Calculated properties

Task: estimate the transition-state theory on rev-vdW-DF2//r2SCAN+rVV10 result for HfCl4 adsorbed on a full inhibitor layer of (dimethylamino)dimethyl(3,3,3-trifluoropropyl)silane (bound by SiMe2(C2H4CF3)(NMe2) + H* → SiC5H10F3* + C2H7N; 2.1 per nm²), less one molecule per cell, on amorphous SiO₂ with 4.1 OH/nm² (cell footprint 1.45 nm²) (remark: not checked against measurements; one patch of a glass that a learned potential made; the slab has a lower form; with estimated vibrations).
Answer: Arrhenius Ea for molecular desorption at 250 °C 0.72 eV, base-10 logarithm of the rate constant for desorption of the intact molecule in s⁻¹ at 150 °C 9.2, base-10 logarithm of the rate constant for desorption of the intact molecule in s⁻¹ at 250 °C 10.8 and base-10 logarithm of the rate constant for desorption of the intact molecule in s⁻¹ at 350 °C 11.9